With r2SCAN+rVV10, we obtain for Y5Bi3 [#62] a log moment slope with log volume of 1.28 and a hydrostatic bulk modulus of 62.5 GPa.